Calculated properties

At the transition-state theory on rev-vdW-DF2//r2SCAN+rVV10 level, the reaction Ta-O-H* + SiCl4 → Ta-O-SiCl3* + HCl (next cycle's ligand exchange; following O-H* + TaCl5 → O-TaCl4* + HCl and then O-TaCl4* + H2O → O-TaCl3(OH)* + HCl and then O-TaCl3(OH)* + H2O → O-TaCl2(OH)2* + HCl and then O-TaCl2(OH)2* + H2O → O-TaCl(OH)3* + HCl and then O-TaCl(OH)3* + H2O → O-Ta(OH)4* + HCl; the grafted Ta is bonded to one O and one OH of the surface) on α-cristobalite SiO2(101) with 4.9 single silanols per nm² (1.63 nm² cell) (remark: r2SCAN+rVV10 missed its lab check on barriers) shows a common logarithm of the reaction rate in s⁻¹ per open site under 1 Torr of reactant gas at 100 °C of -0.2, a common logarithm of the reaction rate in s⁻¹ per open site under 1 Torr of reactant gas at 200 °C of 0.1, a common logarithm of the reaction rate in s⁻¹ per open site under 1 Torr of reactant gas at 300 °C of 0.3, a common logarithm of the reaction rate in s⁻¹ per open site under 1 Torr of reactant gas at 400 °C of 0.5, a log_10 k(100 °C) for barrier crossing by the adsorbed reactant (k in s⁻¹) of 6.3 and a log_10 k(200 °C) for barrier crossing by the adsorbed reactant (k in s⁻¹) of 7.9.